1. atomic Cl adsorbed on hydroxylated α-Al2O3(0001), with 5.1 terminal OH and 5.1 bridging OH per nm², coverage of 0.73 nm⁻²: r2SCAN+rVV10 shortest bond from adsorbate Cl to surface O 2.46 Å, shortest hydrogen bond (O-H···Cl, from the surface's H to the acceptor) 1.99 Å
2. atomic Cl adsorbed on AlN(0001), with OH on three in four of the top Al atoms and H2O on the rest, coverage 1.00 per nm²: r2SCAN+rVV10 (remark: the slab has an unscreened polarization field; the surface is metastable, as it has a lower form; a bond of the surface opens) shortest bond from adsorbate Cl to surface O 2.35 Å, shortest hydrogen bond (O-H···Cl, from the surface's H to the acceptor) 2.17 Å
3. atomic Cl adsorbed on hydroxylated rutile SnO2(110), with 4.7 terminal OH and 4.7 bridging OH per nm², coverage 0.78 per nm²: r2SCAN+rVV10 shortest bond from adsorbate Cl to surface O 2.33 Å, shortest hydrogen bond (O-H···Cl, from the surface's H to the acceptor) 1.98 Å
4. adsorption system of Cl2 on hydroxylated Y2O3(111) (bixbyite), 3.1 bridging OH nm^-2, molecular adsorption, coverage 0.52 nm⁻²: r2SCAN+rVV10 (remark: partly dissociated, with a bond stretched by over 18%) shortest bond from adsorbate Cl to surface O 1.88 Å, shortest hydrogen bond (O-H···Cl, from the surface's H to the acceptor) 2.41 Å, largest change in Cl-Cl bond length on adsorption 0.417 Å